formula & space group & system & theory & result \\
\hline
Zr2CS MAX phase & P63/mmc & -3% biaxial strain in the (10-10) plane & DFT-PBEsol & density of states within about 0.2 eV of the Fermi energy 0.176 states/eV per atom; elastic strain energy 32.59 meV atom⁻¹; average in-plane normal stress (+ tensile, − compressive) -11.85 GPa \\
ZnY$_{2}$Sb & Amm2, orthorhombic & - & rSCAN & density of states within about 0.2 eV of the Fermi energy 0.665 states/eV per atom; average Fermi velocity 3.473 10⁵ m/s \\
CoAuCu & P3m1 & +3% biaxial strain in the (11-20) plane & DFT-r2SCAN & density of states within about 0.2 eV of the Fermi energy 0.664 states/eV per atom; average Fermi velocity 4.434 10⁵ m/s; spin polarization around the Fermi energy -59.27 %; largest atomic spin magnetic moment 2.083 μ_B; elastic strain energy 17.62 meV atom⁻¹; average in-plane normal stress (+ tensile, − compressive) 6.672 GPa \\
Ge9C & R3m & +1.6% uniaxial strain along [0001] & DFT-HSE06 & density of states within about 0.2 eV of the Fermi energy 0.052 states/eV per atom; elastic strain energy 2.913 meV atom⁻¹; uniaxial stress σ (positive in tension) 2.789 GPa \\
SnGaLa$_{2}$ & Amm2, orthorhombic & - & MS-PBEl & density of states within about 0.2 eV of the Fermi energy 0.975 states/eV per atom; average Fermi velocity 2.440 10⁵ m/s \\
Pt2Mo-type Ni$_{2}$V & - & +2% uniaxial strain along [001] & DFT-r2SCAN & density of states within about 0.2 eV of the Fermi energy 0.818 states/eV per atom; average Fermi velocity 3.548 10⁵ m/s; elastic strain energy 3.557 meV atom⁻¹; uniaxial stress σ (positive in tension) 5.031 GPa \\
Al$_{3}$Rh$_{2}$Mn & P4/mmm, tetragonal & +1.5% biaxial strain in the (001) plane & PBEsol+SOC & density of states within about 0.2 eV of the Fermi energy 0.411 states/eV per atom; largest atomic spin magnetic moment 2.186 μ_B; max. abs. orbital moment on a single atom 0.039 μ_B \\
NiLaSb & P6$_{3}$/mmc, hexagonal & - & DFT-r2SCAN & density of states within about 0.2 eV of the Fermi energy 0.425 states/eV per atom; polarization-averaged intraband plasma energy 2.211 eV; unscreened plasma energy in the basal plane 2.538 eV; c-axis Drude plasma frequency 1.333 eV; direction-averaged ρλ 40.67 10⁻¹⁶ Ω m²; ab-plane ρ × λ 32.41 10⁻¹⁶ Ω m² \\
AlCa$_{3}$O & Pm$\bar{3}$m, cubic & +1% uniaxial strain along [110] & AM05 & density of states within about 0.2 eV of the Fermi energy 0.699 states/eV per atom \\
PtFrF$_{6}$ & R$\bar{3}$m, rhombohedral & +2% biaxial strain in the (0001) plane & SCAN & density of states within about 0.2 eV of the Fermi energy 1.707 states/eV per atom \\
Zn$_{3}$Hf & Pm$\bar{3}$m, cubic & - & r2SCAN+SOC & density of states within about 0.2 eV of the Fermi energy 0.567 states/eV per atom; average Fermi velocity 5.051 10⁵ m/s \\
Pt3Au & P4/mmm & - & BEEF-vdW & density of states within about 0.2 eV of the Fermi energy 1.615 states/eV per atom; average Fermi velocity 2.893 10⁵ m/s \\
Hf2ZnN & P63/mmc & - & DFT-PBEsol & density of states within about 0.2 eV of the Fermi energy 0.393 states/eV per atom \\
IrRuCaSi$_{2}$ & I$\bar{4}$m2, tetragonal & - & MS1 & density of states within about 0.2 eV of the Fermi energy 0.480 states/eV per atom \\
CuLi$_{4}$Si & P4/mmm, tetragonal & - & DFT-PBEsol & density of states within about 0.2 eV of the Fermi energy 0.319 states/eV per atom; polarization-averaged intraband plasma energy 3.690 eV; unscreened plasma energy in the basal plane 4.223 eV; c-axis Drude plasma frequency 2.279 eV; direction-averaged ρλ 19.94 10⁻¹⁶ Ω m²; ab-plane ρ × λ 15.39 10⁻¹⁶ Ω m² \\
HfNb$_{2}$TaN$_{4}$ & Pmm2, orthorhombic & on the lattice of TaNb2VN4 & DFT-HSE06 & density of states within about 0.2 eV of the Fermi energy 0.291 states/eV per atom \\
ScYC & P2/m, monoclinic & +2.4% uniaxial strain along [010] & DFT-PBEsol & density of states within about 0.2 eV of the Fermi energy 0.939 states/eV per atom; elastic strain energy 5.018 meV atom⁻¹; uniaxial stress σ (positive in tension) 3.173 GPa \\
TiCu3 & Pmmn & -1% uniaxial strain along [100] & DFT (LDA) & density of states within about 0.2 eV of the Fermi energy 0.664 states/eV per atom \\
WTaSiC$_{3}$ & P3m1, trigonal & - & DFT-HSE06 & density of states within about 0.2 eV of the Fermi energy 0.250 states/eV per atom; Voigt–Reuss–Hill shear modulus 100.2 GPa; isotropic Young's modulus in the Voigt–Reuss–Hill (VRH) scheme 263.9 GPa; elastic stiffness constant C$_{11}$ 411.4 GPa; elastic stiffness constant C$_{12}$ 134.9 GPa; elastic stiffness constant C$_{13}$ 154.1 GPa \\
NbTi$_{2}$GeSi$_{5}$ & C2, monoclinic & - & r2SCAN+SOC & density of states within about 0.2 eV of the Fermi energy 0.289 states/eV per atom \\
NiCoIr$_{2}$ & C2/m, monoclinic & +1.5% uniaxial strain along [100] & BLYP & density of states within about 0.2 eV of the Fermi energy 1.398 states/eV per atom; average Fermi velocity 3.296 10⁵ m/s; spin polarization around the Fermi energy -13.24 %; largest atomic spin magnetic moment 1.601 μ_B \\
Zr$_{2}$Ta & P6/mmm, hexagonal & - & DFT (LDA) & density of states within about 0.2 eV of the Fermi energy 1.225 states/eV per atom; average Fermi velocity 3.371 10⁵ m/s; Voigt–Reuss–Hill shear modulus 33.88 GPa; isotropic Young's modulus in the Voigt–Reuss–Hill (VRH) scheme 93.95 GPa; elastic stiffness constant C$_{11}$ 193.9 GPa; elastic stiffness constant C$_{12}$ 136.1 GPa \\
CaScS2 & R-3m & - & DFT-PBEsol & density of states within about 0.2 eV of the Fermi energy 0.403 states/eV per atom; average Fermi velocity 5.345 10⁵ m/s; Voigt–Reuss–Hill shear modulus 56.14 GPa; isotropic Young's modulus in the Voigt–Reuss–Hill (VRH) scheme 137.6 GPa; elastic stiffness constant C$_{11}$ 153.1 GPa; elastic stiffness constant C$_{12}$ 39.58 GPa \\
beta1-AlCu$_{3}$ & Fm$\bar{3}$m, cubic & - & DFT-HSE06 & density of states within about 0.2 eV of the Fermi energy 0.221 states/eV per atom; average Fermi velocity 14.40 10⁵ m/s \\